Calculated properties

crystal & case & theory & minimum bond length from adsorbed-species carbon to surface platinum [Å] & d_max(C-C) within the adsorbate [Å] \\
\hline
MeCpH adsorbed on Pt(111) & MeCpH: 1-methylcyclopentadiene & rev-vdW-DF2 & 2.10 & 1.53 \\